Simulation summary

Crystal  Symmetry  Method  Result
Ce2NiGa10  I4/mmm, tetragonal  DFT-r2SCAN  mean Bader basin volume (Ce) 22.2 Å³; mean Bader basin volume (Ni) 14.7 Å³; mean Bader basin volume (Ga) 18.3 Å³
Ti2TaIr  P42/mmc  DFT-r2SCAN  mean Bader basin volume (Ti) 11.2 Å³; mean Bader basin volume (Ta) 16.0 Å³; mean Bader basin volume (Ir) 26.1 Å³
Pt3Zn3Ga  R-3m, rhombohedral  DFT-r2SCAN  mean Bader basin volume (Pt) 20.3 Å³; mean Bader basin volume (Zn) 12.0 Å³; mean Bader basin volume (Ga) 12.8 Å³
Na3Ag3CdBr8  R-3m, rhombohedral  r2SCAN+rVV10  mean Bader basin volume (Na) 9.4 Å³; mean Bader basin volume (Ag) 20.0 Å³; mean Bader basin volume (Cd) 17.0 Å³; mean Bader basin volume (Br) 35.3 Å³
MgNi3P2  C2/m, monoclinic  DFT-r2SCAN  mean Bader basin volume (Mg) 5.6 Å³; mean Bader basin volume (Ni) 11.8 Å³; mean Bader basin volume (P) 17.0 Å³
C13H13N3O  Pc, monoclinic  r2SCAN+rVV10  mean Bader basin volume (C) 9.9 Å³; mean Bader basin volume (H) 6.2 Å³; mean Bader basin volume (O) 17.7 Å³; mean Bader basin volume (N) 14.2 Å³
C14H12N4O2S  P-1, triclinic  r2SCAN+rVV10  mean Bader basin volume (C) 9.9 Å³; mean Bader basin volume (H) 5.8 Å³; mean Bader basin volume (O) 17.3 Å³; mean Bader basin volume (N) 12.9 Å³; mean Bader basin volume (S) 24.4 Å³
La3Rh2Pd2Ge4  Immm, orthorhombic  DFT-r2SCAN  mean Bader basin volume (La) 21.8 Å³; mean Bader basin volume (Rh) 23.7 Å³; mean Bader basin volume (Pd) 19.4 Å³; mean Bader basin volume (Ge) 19.8 Å³